Calculated properties

Formula & Case & Theory & Remark & Voronoi spin population of the atom [electrons] \\
\hline
ferroelectric orthorhombic HfO$_{2}$ & Zr$_{Hf}$-Y$_{Hf}$ pair, charge 0, spin 1/2, about C1 symmetry, nucleus: Hf with 7 O at 2.03 to 2.25 Å, 2.25 Å from the atom with the most spin & r2SCAN on HSE06 geometries & the electron may be partly the host's own & -0.005 \\